LAK gives TaRuCo in P6₃/mmc, hexagonal a calculated band gap Eg of 0.00 eV. HSEsol predicts that Hf₃TiTa₄Si₄ in Amm2, orthorhombic has a calculated band gap Eg of 0.00 eV.